BaCuZrO4 [I4mm] by GGA-PBE => E<sub>f</sub> -2.34 eV per atom
RuTiCN [P3m1] by PBE+SOC (remark: doubtful: it includes the strain energy of another functional's geometry) => E<sub>f</sub> -0.37 eV per atom
Mg<sub>3</sub>ZnSe<sub>4</sub> [Pm-3m] by SevenNet-l3i5 (machine-learned potential) => E<sub>f</sub> -1.01 eV per atom
HfMoO4F2 [Pmmm] by GGA-PBE (remark: doubtful) => E<sub>f</sub> -2.62 eV per atom
Zn6S3SeTe2 [Pmm2] by MACE-MPA-0 (machine-learned potential) => E<sub>f</sub> -0.64 eV per atom
Ti<sub>3</sub>NiAl<sub>2</sub>C [Fd-3m] by GGA-PBE => E<sub>f</sub> -0.68 eV per atom
Sn<sub>15</sub>C [Amm2] by SCAN (remark: doubtful: it includes the strain energy of another functional's geometry) => E<sub>f</sub> 0.22 eV per atom
Ca<sub>2</sub>TiRuO<sub>6</sub> [P4/mmm] by GGA-PBE => E<sub>f</sub> -2.42 eV per atom
CdHgS<sub>2</sub> [F-43m] by MACE-MPA-0+D3(BJ) (machine-learned potential) => E<sub>f</sub> -0.44 eV per atom
Mn<sub>2</sub>CoAgSb<sub>2</sub> [R3m] by vdW-DF-C09 (remark: doubtful: it includes the strain energy of another functional's geometry) => E<sub>f</sub> 0.25 eV per atom
Pb<sub>2</sub>NiN<sub>2</sub> [I4/mmm] by GGA-PBEsol (remark: doubtful: it includes the strain energy of another functional's geometry) => E<sub>f</sub> 0.61 eV per atom
α-NiS [P63/mmc] by GGA-PBEsol => E<sub>f</sub> -0.38 eV per atom [measured: formation enthalpy -92.8 kJ/mol (NiAs type, 298 K)]